First-principles data

Formula  Symmetry  System  Method  Remark  Energy of formation [eV/atom]
AgYZn4 intermetallic  P6/mmm  -  DFT-HSE06  -  -0.27
AsBiFr4Sb4  Fmm2  -  PET-MAD-S 1.6 (machine-learned potential)  -  -0.43
ScIrCu intermetallic  Cmcm  -  DFT-r2SCAN  -  -0.60
Al2Fe3GaNi3Ta3  Imm2  -  DFT-PBEsol  -  -0.36
SnPtS4  P3m1  2 + 2 superlattice  rev-vdW-DF2  -  -0.49
ZnGa2Se4  P-42m  -  PET-OMAD-S (machine-learned potential)  -  -0.61
Mg2ScCu intermetallic  I4/mmm  -  BLYP  -  -0.18
C6Nb2TaVW2  Amm2  -  MACE-MPA-0 (machine-learned potential)  -  -0.32
Co4P4S3Se  R3  -  PET-OMat-S+D3(BJ) (machine-learned potential)  -  -0.67
Ba2Ca2GeO8Si  Pm  -  DFT (LDA)  doubtful: it includes the strain energy of another functional's geometry  -3.01
BrK2O6Y  Fm-3m  -  BLYP  -  -1.19
PPt5Si  P4/mmm  -  DFT-PBEsol  -  -0.38